1. In_Si defect 2.6 Å beneath the Si/Ti-terminated (0001) surface of Ti5Si3: r2SCAN+rVV10 on rescaled rev-vdW-DF2 geometries (remark: the same calculation in rev-vdW-DF2 missed its lab check on pure metals; the slab may have a lower magnetic state) substitution energy (In taken from gaseous InH3 minus 3/2 H2, Si returned to solid Si) 0.07 eV
2. Rh in place of one Si atom 1.9 Å below the Si-terminated PtSi(011) surface, axes b < a < c: rev-vdW-DF2 (remark: this method missed its lab check on pure metals) substitution energy (Rh taken from solid Rh, Si returned to solid Si) 1.57 eV, segregation energy (from the like site 5.1 Å deep, negative if this site is favored) -0.06 eV
3. single Ru-for-Si substitution 2.8 Å deep in the Si/Ti-terminated C54-TiSi2(131) slab, unit cell with a < b < c, Ru leaves the site during geometry optimization: r2SCAN+rVV10 on rescaled rev-vdW-DF2 geometries (remark: the same calculation in rev-vdW-DF2 missed its lab check on pure metals) substitution energy (Ru taken from solid Ru, Si returned to solid Si) 0.78 eV, segregation energy (from the like site 4.6 Å deep, negative if this site is favored) -0.65 eV
4. V on Ru's site in amorphous Ru70Ta30, mean over sites: r2SCAN (remark: not checked against measurements; a learned potential made the glass) substitution energy (against bulk V and bulk Ru) -0.38 eV
5. H_Si defect 0.7 Å beneath the Si/Ti-terminated (210) surface of TiSi, axes b < c < a, H sits at the side of the vacancy, whose formation is included: RPBE on rescaled rev-vdW-DF2 geometries (remark: the same calculation in rev-vdW-DF2 missed its lab check on pure metals) substitution energy (H taken from gaseous ½ H2, Si returned to solid Si) 2.17 eV, segregation energy (from the like site 5.0 Å deep, negative if this site is favored) 0.30 eV
6. Ni-site Ta in amorphous Ni50Ta50, avg. over sites: PBEsol on r2SCAN geometries (remark: not checked against measurements; a learned potential made the glass; only 2 sites gave a value) substitution energy (against bulk Ta and bulk Ni) 1.07 eV
7. W-site K in amorphous W2C, avg. over sites: RPBE on r2SCAN geometries (remark: not checked against measurements; a learned potential made the glass) substitution energy (against bulk K and bulk W) 4.12 eV
8. Ru-site Li in amorphous Ru46W28N26, avg. over sites: r2SCAN (remark: not checked against measurements; a learned potential made the glass; only 2 sites gave a value) substitution energy (against bulk Li and bulk Ru) -0.16 eV
9. one Zr dopant atom occupying a lattice site in the surface plane of FM Ni(100): rev-vdW-DF2 (remark: this method missed its lab check on pure metals) substitution energy (Zr taken from solid Zr, Ni returned to ferromagnetic solid Ni) -1.94 eV, segregation energy (from the like site 5.2 Å deep, negative if this site is favored) -0.98 eV
10. ZrSi2(021) slab with one Ir atom substituted at the Zr site 4.6 Å below its Si-terminated surface, axes c < a < b: BEEF-vdW on rescaled rev-vdW-DF2 geometries (remark: the same calculation in rev-vdW-DF2 missed its lab check on pure metals) substitution energy (Ir taken from solid Ir, Zr returned to solid Zr) 2.72 eV
11. one zirconium atom incorporated on the silicon sublattice of CoSi2 at 3.8 Å below the Co/Si-terminated (110) face: rev-vdW-DF2 (remark: this method missed its lab check on pure metals) substitution energy (Zr taken from solid Zr, Si returned to solid Si) 0.40 eV
12. Ir in place of one Ru atom 2.3 Å below the Ru(10-11) surface: r2SCAN+rVV10 on rescaled rev-vdW-DF2 geometries (remark: the same calculation in rev-vdW-DF2 missed its lab check on pure metals) substitution energy (Ir taken from solid Ir, Ru returned to solid Ru) -0.10 eV, segregation energy (from the like site 4.4 Å deep, negative if this site is favored) 0.14 eV